Calculated properties

UBi6O12 in R-3, no. 148 | r2SCAN meta-GGA | volume: 16.4 Å³ per atom